- Ba4Sn2SO7 (C2/m): hybrid DFT (HSE06) calculated band-gap energy 3.36 eV
- TlFeH6 (R-3): hybrid DFT (HSE06) (remark: not the ground state) calculated band-gap energy 0.00 eV